- YAlN₂ (space group R3̄m), Zn on the Y site, substituted fraction x = 1/7: r2SCAN total magnetic moment per cell 0.926 μB, maximum local spin moment 0.090 μB
- Na3BiO4 (space group P2/c), neutral Bi vacancy, 32-atom cell: LDA total magnetic moment per cell 5 μB, maximum local spin moment 0.603 μB
- ordered In₀.₅Al₀.₅As₀.₅P₀.₅ (space group P3m1), neutral native P interstitial, 36-atom host supercell: LDA (remark: doubtful) total magnetic moment per cell 0.000 μB, maximum local spin moment 0.000 μB
- ordered In₀.₅Ga₀.₂₅Al₀.₂₅P (space group R3m), neutral P-on-Ga antisite, 32-atom host supercell: LDA (remark: doubtful) total magnetic moment per cell 0.082 μB